Simulation summary

NiCr3P6Te2O24 (space group P1, triclinic); hybrid DFT (HSE06); calculated smallest direct gap: 2.65 eV; calculated electronic band gap E_g with SOC included: 2.09 eV
W2IrB2 (space group Immm, orthorhombic); DFT (r2SCAN); colour parameter L*: 81; CIELAB a*: 2; CIE 1976 b* coordinate: 2; CIELAB chroma C*: 3
SrB2H6 (space group R3m, rhombohedral); r2SCAN+rVV10; effective hole mass parallel to the ab plane: 6.0 m₀; hole mass parallel to the c-axis: 0.92 m₀
Cs3Bi2Br6Cl3 (space group P-3m1, trigonal); r2SCAN+rVV10; shear elastic modulus: 9.0 GPa; modulus of elasticity: 23.0 GPa; Poisson ratio (ν): 0.28; ρ: 4.64 g cm⁻³; K: 17.4 GPa; universal anisotropy: 0.01
CaIrZnSi2 (space group I-4m2); DFT (r2SCAN); average Bader volume of Ca: 12.8 Å3; average Bader volume of Ir: 24.4 Å3; average Bader volume of Zn: 13.4 Å3; average Bader volume of Si: 16.8 Å3
KAgCoBr4 (space group I-4, tetragonal); r2SCAN+U+rVV10; absolute value of the nuclear quadrupole coupling constant of bromine: 116 MHz; maximum bromine nuclear quadrupole resonance (NQR) frequency: 61.4 MHz
TaOBrCl2 (space group C2/m, monoclinic); DFT (r2SCAN); non-SOC r2SCAN band gap: 3.07 eV
Zr5In3S (space group P63/mcm, hexagonal); DFT (r2SCAN); reflectance at a wavelength of 450 nm: 46 %; reflectance at a wavelength of 550 nm: 48 %; reflectance at a wavelength of 633 nm: 51 %; reflectance at a wavelength of 650 nm: 52 %
potassium lead copper hexanitrite (K2PbCu(NO2)6) (space group Fmmm, orthorhombic); DFT (r2SCAN); energy above the convex hull: 138 meV atom⁻¹; atomisation energy per atom: 3.88 eV atom⁻¹; ρ: 3.45 g cm⁻³; formation energy E_f calculated with spin–orbit coupling (SOC): -0.628 eV atom⁻¹
Mg3MnRh4 (space group Pmmm, orthorhombic); DFT (r2SCAN); mean Bader charge on magnesium atoms: 1.59 e; mean Bader charge on manganese atoms: 0.77 e; mean Bader charge on rhodium atoms: -1.38 e
SrScIrO6 (space group P312), 193Ir Mössbauer spectrum; DFT (r2SCAN); Ir Mössbauer shift δ (w.r.t. Ir metal): 1.61 mm/s
Sr2Pd3Cu (space group P63/mmc); DFT (r2SCAN); unscreened Drude plasma energy: 3.03 eV; smallest principal value of unscreened ħω_p: 2.93 eV; lowest bulk plasmon energy: 7.92 eV; localised surface plasmon Q factor (−ε_1/ε_2) for 633 nm light: 0.12; solar energy absorption of an opaque layer: 46 %; light transmittance τ_v of a 10 nm layer: 29 %
TlMnCrO6 (space group C2, monoclinic); r2SCAN+U; net spin moment: 0.44 μ_B/atom
HfNb2Au6 (space group R-3m, rhombohedral); DFT (r2SCAN); first-neighbor distance r(Nb–Nb): 2.51 angstrom; first-neighbor distance r(Au–Au): 2.69 angstrom; nearest-neighbour bond length d(Hf–Nb): 2.92 angstrom
Sr3BO5 (space group I4/mcm, tetragonal); DFT (r2SCAN); principal EFG component V_zz at the B site: -0.13 ×10²¹ V/m²; η_Q(B): 0.00; absolute value of the nuclear quadrupole coupling constant of boron: 0.131 MHz; maximum boron nuclear quadrupole resonance (NQR) frequency: 0.066 MHz
PbZrV2O8 (space group P-3m1, trigonal); hybrid DFT (HSE06); calculated energy band gap: 4.50 eV
Ca10V6O25 (space group P-3); DFT (r2SCAN); formation energy per atom: -3.07 eV atom⁻¹
Mn3Pt4Cu (space group Pmmm, orthorhombic); DFT (r2SCAN); resistivity × MFP, worst axis: 22.8 ×10⁻¹⁶ Ω m²; current spin polarisation P: 32 %
PtAu2Zn6 (space group Fmmm, orthorhombic); DFT (r2SCAN); average Bader volume of Pt: 20.4 Å3; average Bader volume of Au: 20.1 Å3; average Bader volume of Zn: 12.1 Å3
Mg3CrRh4 (space group P4/mmm, tetragonal); DFT (r2SCAN); resistivity × MFP, worst axis: 15.6 ×10⁻¹⁶ Ω m²
Mg6ZnIn (space group P4/mmm, tetragonal); DFT (r2SCAN); interband part of Im ε(ω) at a photon energy of 0.5 eV: 121; interband part of Im ε(ω) at a photon energy of 0.75 eV: 41; interband part of Im ε(ω) at a photon energy of 1 eV: 50; interband part of Im ε(ω) at a photon energy of 1.25 eV: 56; interband part of Im ε(ω) at a photon energy of 1.5 eV: 27; interband part of Im ε(ω) at a photon energy of 2 eV: 10
AcPtPuO6 (space group P-31c, trigonal); DFT (r2SCAN); conduction-band effective mass: 28.00 m₀
LiBaNpTe3 (space group Cmcm, orthorhombic); r2SCAN+rVV10; average Bader volume of Li: 3.8 Å3; average Bader volume of Ba: 29.2 Å3; average Bader volume of Np: 23.8 Å3; average Bader volume of Te: 47.7 Å3
AlGePo (space group R-3m); r2SCAN+rVV10; mean Bader charge on aluminum atoms: 1.77 e; mean Bader charge on germanium atoms: -0.54 e; mean Bader charge on polonium atoms: -1.23 e